Simulation summary

Within HSE06 hybrid DFT, hexagonal SrPt3Ga2 [P6/mmm] is found to have a density of states within about 0.2 eV of the Fermi level of 0.224 states/eV per atom, a shear modulus (Hill average) of 67.11 GPa, a Young's modulus (Hill average) of 173.2 GPa, an elastic constant C11 of 217.4 GPa, an elastic constant C12 of 74.03 GPa and an elastic constant C13 of 97.95 GPa.
Within r2SCAN+SOC, trigonal Ga2PSb [P3m1] (uniaxial strain ε = +0.5% along [1-100]) is found to have a density of states within about 0.2 eV of the Fermi level of 0.022 states/eV per atom.
Within DD-r2SCANH, trigonal LaAgCdP2 [P3m1] is found to have a computed smallest direct gap of 1.615 eV.
tetragonal gold(II) sulfate [I-4] was studied in MACE-MPA-0 (machine-learned potential), where its elastic constant C11 equals -35.57 GPa, its elastic constant C12 equals 149.7 GPa, its elastic constant C13 equals 22.23 GPa, its elastic constant C33 equals 41.23 GPa and its elastic constant C44 equals 17.07 GPa.
Within r2SCAN meta-GGA, rhombohedral WMoO6 [R3m] (uniaxial strain ε = +2% along [0001]) is found to have an energy relative to the unstrained cell of 2.578 meV/atom and a uniaxial stress, positive in tension of 2.943 GPa.
Within r2SCAN+rVV10, trigonal Hf2Pt2Se7Te [P3m1] (pressurized to 4 GPa) (remark: without LO-TO splitting) is found to have a highest zone-center phonon of 236 cm-1.
PrIrPt [Imma] was studied in r2SCAN meta-GGA, where its density of states within about 0.2 eV of the Fermi level equals 0.923 states/eV per atom, its spin polarisation near the Fermi level equals 37.23 % and its largest spin moment on one atom equals 2.154 μB.
tetragonal Li3Te2 [P4mm] was studied in DFT (PBEsol) (remark: without LO-TO splitting), where its highest zone-center phonon equals 386 cm-1.